First-principles data

Compound; Symmetry; Theory; Electron effective mass at 16° from [10−1] [m_e]; Electron effective mass at 20° from [101] [m_e]; Electron effective mass m* along a direction tilted 18° from the reciprocal axis b* [m_e]
MgMnO7P2; P-1; r2SCAN+U; 0.55; 0.60; 0.63